Simulation summary

| Formula | Space group | Case | Theory | Remark | Result |
|---|---|---|---|---|---|
| SrCa3Hf4O12 | Pm | Sr on Ca's site, site 1b at 0.5 0.5 0.41, in the growth that favours it most | r2SCAN with HSE06 band edges | - | ΔE_f(q = 0) with the Fermi energy at the VBM 0.06 eV |
| α-triphosphorus pentanitride | C2/c, No. 15 | nitrogen self-interstitial, in equilibrium with the host's decomposition products | r2SCAN with HSE06 band edges | further charges may be stable | ΔE_f(q = +1) with the Fermi energy at the VBM 2.50 eV; ΔE_f(q = 0) with the Fermi energy at the VBM 4.34 eV; ΔE_f(q = -1) with the Fermi energy at the VBM 7.01 eV; ΔE_f(q = -2) with the Fermi energy at the VBM 9.77 eV; ΔE_f(q = -3) with the Fermi energy at the VBM 12.48 eV |
| Bi₂O₂(SeO₄) | Ccce, No. 68 | hydrogen interstitial, in equilibrium with the host's decomposition products | r2SCAN with HSE06 band edges | - | ΔE_f(q = +1) with the Fermi energy at the VBM -1.00 eV; ΔE_f(q = -1) with the Fermi energy at the VBM 3.63 eV |
| KSb | P2₁/c, No. 14 | oxygen dopant on an antimony site, lattice site 4e (0.32, 0.6, 0.29), growth environment where the defect forms most readily | r2SCAN+rVV10 with HSE06 band edges | - | ΔE_f(q = +1) with the Fermi energy at the VBM 1.44 eV; ΔE_f(q = 0) with the Fermi energy at the VBM 1.78 eV; ΔE_f(q = -1) with the Fermi energy at the VBM 2.36 eV |
| RbSb2 | C2/m | N on Sb's site, site 4i at 0.1 0 0.61, in the growth that favours it most | r2SCAN+rVV10 with HSE06 band edges | further charges may be stable | ΔE_f(q = 0) with the Fermi energy at the VBM 2.97 eV; ΔE_f(q = -1) with the Fermi energy at the VBM 3.87 eV; ΔE_f(q = -2) with the Fermi energy at the VBM 4.68 eV |
| rock salt lead telluride | - | antimony dopant on a tellurium site, at the chemical potential limit most favorable to the defect | r2SCAN+rVV10 with HSE06 band edges | - | ΔE_f(q = +1) with the Fermi energy at the VBM 1.10 eV; ΔE_f(q = 0) with the Fermi energy at the VBM 0.69 eV; ΔE_f(q = -1) with the Fermi energy at the VBM 0.70 eV |
| Ca₉CdO₁₀ | C2/m, No. 12 | lanthanum dopant on a calcium site, Wyckoff position 4h (0, 0.3, 0.5), at the chemical potential limit most favourable to the defect | r2SCAN with HSE06 band edges | further charges may be stable | ΔE_f(q = +1) with the Fermi energy at the VBM -2.03 eV; ΔE_f(q = -1) with the Fermi energy at the VBM 7.41 eV |
| Li4Ca2MgSi2N6 | C2/m | N vacancy, site 8j at 0.18 0.14 0.25, in the growth that favours it most | r2SCAN with HSE06 band edges | further charges may be stable | ΔE_f(q = +3) with the Fermi energy at the VBM -2.25 eV; ΔE_f(q = +2) with the Fermi energy at the VBM -1.80 eV; ΔE_f(q = +1) with the Fermi energy at the VBM -0.81 eV; ΔE_f(q = 0) with the Fermi energy at the VBM 2.82 eV; ΔE_f(q = -1) with the Fermi energy at the VBM 6.68 eV; ΔE_f(q = -2) with the Fermi energy at the VBM 10.87 eV |
| wurtzite cadmium selenide | - | hafnium dopant on a cadmium site, at the chemical potential limit most favorable to the defect | r2SCAN+rVV10 with HSE06 band edges | further charges may be stable | ΔE_f(q = +2) with the Fermi energy at the VBM -1.22 eV; ΔE_f(q = +1) with the Fermi energy at the VBM 0.29 eV; ΔE_f(q = 0) with the Fermi energy at the VBM 1.86 eV |
| Zn₃BeO₄ | Pmn2₁, No. 31 | lithium dopant on a beryllium site, at the chemical potential limit most favorable to the defect | r2SCAN with HSE06 band edges | further charges may be stable | ΔE_f(q = +1) with the Fermi energy at the VBM 2.34 eV; ΔE_f(q = 0) with the Fermi energy at the VBM 1.74 eV; ΔE_f(q = -1) with the Fermi energy at the VBM 2.54 eV |
| chalcopyrite silver gallium sulfide | I4̄2d, No. 122 | vacant gallium site, at the chemical potential limit most favorable to the defect | r2SCAN with HSE06 band edges | further charges may be stable | ΔE_f(q = -3) with the Fermi energy at the VBM 6.08 eV |
| Ba₂SrWO₆ | C2/m, No. 12 | hydrogen interstitial, at the chemical potential limit most favorable to the defect | r2SCAN with HSE06 band edges | - | ΔE_f(q = +1) with the Fermi energy at the VBM -2.00 eV; ΔE_f(q = 0) with the Fermi energy at the VBM 1.79 eV; ΔE_f(q = -1) with the Fermi energy at the VBM 6.03 eV |
| SrMgZnF₆ | P3̄1c, No. 163 | vacant strontium site, at the chemical potential limit most favorable to the defect | r2SCAN with HSE06 band edges | further charges may be stable | ΔE_f(q = -1) with the Fermi energy at the VBM 4.87 eV; ΔE_f(q = -2) with the Fermi energy at the VBM 7.87 eV |
| CdZnTe2 | I-42d | Cd on Zn's site, in the growth that favours it most | r2SCAN+rVV10 with HSE06 band edges | - | ΔE_f(q = 0) with the Fermi energy at the VBM 0.07 eV |
| ordered Cd₀.₂₅Zn₀.₇₅O | Pmn2₁, No. 31 | zinc on the cadmium site, at the chemical potential limit most favorable to the defect | r2SCAN with HSE06 band edges | Its formation energy is below zero at every Fermi level, so either the crystal takes up this defect in bulk, or a competing phase that would limit it isn't listed | ΔE_f(q = 0) with the Fermi energy at the VBM -0.11 eV |
| Sr₂InTaO₆ | C2/m, No. 12 | cobalt dopant on a tantalum site, at the chemical potential limit most favorable to the defect | r2SCAN with HSE06 band edges | - | ΔE_f(q = -3) with the Fermi energy at the VBM 9.80 eV; ΔE_f(q = -4) with the Fermi energy at the VBM 15.72 eV |